Calculations on tetragonal ordered Si0.5Ge0.5 (space group P-4m2, no. 115) with GFN1-xTB (tight binding) yield an elastic modulus C44 of 47.14 GPa, a Voigt-Reuss-Hill Poisson ratio ν_VRH of 0.283, an empirical-model Hv of 5.886 GPa, a polycrystalline longitudinal sound velocity of 5.970 km s⁻¹, a S-wave velocity of the polycrystalline material of 3.282 km s⁻¹ and a Debye temperature from elastic wave velocities of 382.4 K.
With rev-vdW-DF2, we obtain for TiWS2Se2 (space group P-3m1) a density of states within about 0.2 eV of the Fermi energy of 0.331 states/eV per atom, a shear modulus (VRH average) of 35.68 GPa, a modulus of elasticity (Hill average) of 86.32 GPa, an elastic modulus C11 of 159.2 GPa, an elastic modulus C12 of 20.41 GPa and an elastic modulus C13 of 21.22 GPa.
With r2SCAN+D4, we obtain for C6H8Cl6Cu2N4 (space group P-1) (-2.4% biaxial strain in the (001) plane, other dimensions held) (remark: not the ground state) a net magnetization of 0.08 μB/atom.
Calculations on tetragonal Cu6AlGe (space group P4/mmm, no. 123) with HISS yield a volume of 12.5 Å^3/atom.